Simulation summary

Q: What does ωB97X-D3(BJ) give for the NbI$_5$ + BCl$_3$ → NbClI$_4$ + BCl$_2$I TS (ligand exchange, gas phase) (singlet PES, step 2/2)?
A: The boron–iodine distance for the bond that the reaction forms is 2.19 Å and the Mayer bond order of the new B–I bond made by the reaction is 0.99.